Computed values

1. the gas-phase dissociation YCl2(OSiMe3)⁺ → YCl2⁺ + OSiMe3: ωB97M-V//ωB97X-D3(BJ) (remark: not checked against measurements) dissociation energy at 0 K 3.22 eV
2. ZrSiO4 (I41/amd), Al on Si's site next to F on O's site, charge -1, spin 1/2, about Cs symmetry, nucleus: Zr with 7 O at 2.16 to 2.34 Å and 1 F at 2.25 Å, with the most spin: DD-PBE0 on HSE06 geometries net spin on the atom (in its Voronoi cell) 0.731 electrons